Calculated properties

- monoclinic Rb4HClBr2 (space group P2/m, monoclinic), -3% [001] uniaxial strain, lateral dimensions fixed: r²SCAN strain energy 2.528 meV/atom, σ_uniaxial (tensile > 0) -0.749 GPa